Os4Ta3Li (space group Im-3m, #229) was studied in r²SCAN, where its formation energy from the elements equals -0.3 eV per atom.
Within r²SCAN, Sn8Cu4Rh3RuZr8 (space group P-4, #81) is found to have a crystallographic density D_x of 7.89 g/cm³, an energy above the convex hull of competing phases of -19 meV/atom, a cohesion energy of 5.22 eV per atom and an electronic DOS g(E_F) of 0.48 per eV per atom.
Within G0W0@r2SCAN (with r2SCAN's spin-orbit coupling added), NbTaLi2O4 (space group P-6m2, #187) is found to have a calculated smallest direct gap from G0W0 with spin-orbit coupling of 2.26 eV and a calculated G₀W₀+SOC gap difference E_g(direct) − E_g(fundamental) of 0.00 eV.
YCa3F9 (space group Pm-3m, #221) was studied in r2SCAN+rVV10, where its mean atomic volume equals 13 Å3/atom.
Within r²SCAN, the Pt6Nb4Ti5B18(0001) surface (space group R-3m, #166) is found to have a specific surface energy of 1.4 J m-2.
Cu2SiSe3 (space group Cc) was studied in r2SCANh, where its formation energy from the elements equals -0.4 eV per atom.
CaSrO2 (space group R-3m, #166) was studied in r²SCAN, where its hole self-trapping energy equals 0.31 eV and its single-particle level of the hole polaron measured from the VBM equals 1.10 eV.
Hg2Au (space group P63/mmc, #194) was studied in r2SCAN+rVV10, where its crystallographic density D_x equals 15.74 g/cm³, its energy above the convex hull of competing phases equals 101 meV/atom, its cohesion energy equals 1.68 eV per atom and its electronic DOS g(E_F) equals 0.29 per eV per atom.
Within r²SCAN, Cu3Cs2Se4 (space group Ibam, #72) is found to have a crystallographic density D_x of 5.33 g/cm³, a cohesion energy of 3.20 eV per atom and an electronic DOS g(E_F) of 0.908 per eV per atom.
Within r²SCAN, PbTa3HfB4 (space group Immm, #71) is found to have a rigidity modulus of 77 GPa and a Young's modulus of 198 GPa.
Within r²SCAN, Na2Cs (space group Fd-3m, #227) is found to have a formation energy from the elements of 0.0 eV per atom.
Ta7C6 (space group I4/mmm, #139) was studied in r²SCAN, where its crystallographic density D_x equals 14.52 g/cm³, its energy above the convex hull of competing phases equals 74 meV/atom, its cohesion energy equals 8.44 eV per atom and its electronic DOS g(E_F) equals 0.36 per eV per atom.